Computed values

According to DD-PBE0 on HSE06 geometries, the sulfur–tungsten complex (S(O)–W(Hf)) in monoclinic hafnium dioxide [P2_1/c] (charge state 0, S = 1, O site with 3 Hf neighbors at 2.08 Å on average, approximate C1 symmetry) has a net spin on all the Hf atoms of 0.08 electrons, a net spin on all the O atoms of 0.39 electrons, a net spin on all the S atoms of 0.06 electrons and a net spin on all the W atoms of 1.47 electrons.